{"formula": "α-Al₂O₃ (0001) (hydroxylated, bridging OH: 15.3 nm⁻²)", "case": "B atom (bonded to 3 F, and to O of the surface) of intact adsorbed BF3, coverage = 0.73/nm2", "xc": "r2SCAN ΔSCF on r2SCAN+rVV10 geometries", "remark": "not checked against measurements", "boron 1s core-electron binding energy shift (ΔCEBE) from B bonded to 3 F in gaseous BF₃ [eV]": -4.13, "B 1s CLS in the initial-state approximation, relative to B bonded to 3 F in an isolated BF₃ molecule [eV]": -1.96, "B 1s core-level shift minus its initial-state part, relative to B bonded to 3 F in gas-phase BF₃ [eV]": -2.17}
{"formula": "c-BAs", "case": "zinc incorporated on the boron sublattice, charge -1, atom: B with 4 As at 2.05 to 2.08 Å, 3.4 Å from the defect", "xc": "HSE06 ΔSCF on r2SCAN geometries", "remark": "such values missed their lab check, which had only other elements", "binding-energy shift of the B 1s photoemission peak from its position in the defect-free material [eV]": -0.43}
{"formula": "Si-I", "case": "substitutional boron paired with substitutional germanium, charge -1, atom: B with 3 Si at 2.07 Å and 1 Ge at 2.15 Å, part of the defect", "xc": "HSE06 ΔSCF on r2SCAN geometries", "remark": "such values missed their lab check, which had only other elements; one k-point can split like atoms by about 0.3 eV", "B 1s binding energy minus that of boron substituting for silicon in charge state -1 [eV]": 0.07}
{"formula": "BN", "sg": "F4̄3m", "case": "carbon incorporated on the nitrogen sublattice paired with a hydrogen interstitial, charge 0, atom: B with 1 C at 1.56 Å and 3 N at 1.56 to 1.57 Å, 1.6 Å from the defect", "xc": "HSE06 ΔSCF on r2SCAN geometries", "remark": "such values missed their lab check, which had only other elements", "binding-energy shift of the B 1s photoemission peak from its position in the defect-free material [eV]": -0.94}
{"formula": "α-GaN", "case": "boron incorporated on the gallium sublattice paired with a gallium self-interstitial, charge +1, atom: B with 1 N at 1.27 Å and 4 Ga at 1.93 to 2.46 Å, part of the defect", "xc": "HSE06 ΔSCF on r2SCAN geometries", "remark": "such values missed their lab check, which had only other elements", "B 1s binding energy minus that of boron substituting for gallium in charge state 0 [eV]": -0.97}
{"formula": "(101) surface of α-cristobalite SiO₂ with a single-silanol density of 4.9 nm⁻²", "case": "B atom (bonded to 3 F, and to O of the surface) of intact adsorbed BF3, coverage = 0.61/nm2", "xc": "PBEsol ΔSCF on r2SCAN+rVV10 geometries", "remark": "not checked against measurements", "boron 1s core-electron binding energy shift (ΔCEBE) from B bonded to 3 F in gaseous BF₃ [eV]": -2.22}
{"formula": "β-Si3N4(0001) with 6.0 NH2 and 6.0 NH per nm²", "case": "B atom (in BCl2H5HfN3; bonded to 2 N and 2 Cl) of the adsorbed product of the step Hf-N-H* + BCl3 → Hf-N-BCl2* + HCl (earlier: HfCl4 binds at N-H and loses Cl as HCl, then NH3 replaces the grafted group's Cl with NH2, releasing HCl (three times)), coverage 0.67 per nm²", "xc": "HSE06 ΔSCF on r2SCAN+rVV10 geometries", "remark": "not checked against measurements; the product may have lower forms", "boron 1s core-electron binding energy shift (ΔCEBE) from B bonded to 3 Cl in gaseous BCl₃ [eV]": -5.14}
{"formula": "diamond-cubic Ge", "sg": "Fd-3m", "case": "B on Ge's site next to interstitial O, at the measured lattice, charge -1, atom: B with 1 O at 1.37 Å and 3 Ge at 2.15 to 2.17 Å, part of the defect", "xc": "HSE06 ΔSCF on r2SCAN geometries", "remark": "such values missed their lab check, which had only other elements; one k-point can split like atoms by about 0.3 eV", "B 1s binding energy minus that of boron substituting for germanium in charge state -1 [eV]": 0.55}
{"formula": "wurtzite AlN", "case": "boron incorporated on the aluminum sublattice paired with a hydrogen interstitial, charge +1, atom: B with 3 N at 1.52 to 1.53 Å, part of the defect", "xc": "r2SCAN ΔSCF", "remark": "such values missed their lab check, which had only other elements", "B 1s binding energy minus that of boron substituting for aluminum in charge state 0 [eV]": 0.67, "initial-state B 1s binding-energy shift with respect to the B_Al defect with charge 0 [eV]": 0.49, "final-state contribution to the B 1s core-level shift relative to B on the Al site in charge state 0 [eV]": 0.18}